DFT results

| crystal | symmetry | system | theory | remark | activation energy for migration in the (010) plane neglecting zero-point energy [eV] | migration energy Em within the (010) plane including r2SCAN ZPE [eV] |
|---|---|---|---|---|---|---|
| ZrSi2 | Cmcm | interstitial fluorine (F_i) diffusion | PBEsol on rescaled r2SCAN geometries | not checked against measurements | 0.41 | 0.38 |
| TiSi2 | Cmcm | Ar migration by the interstitial mechanism, on the way Ar takes a site of Si and pushes that atom out | RPBE on rescaled r2SCAN geometries | not checked against measurements; the lowest interstitial has a host atom off its site, which may take a high barrier to reach; the small cell strains the interstitial, raising its energy; the small cell strains the saddle, raising its energy; the barrier within one plane is at rougher settings; one hop wasn't confirmed by a DFT saddle, so a barrier may be higher; a lower path may have been missed; reaching this path from the most stable site may cost more | 0.92 | 0.90 |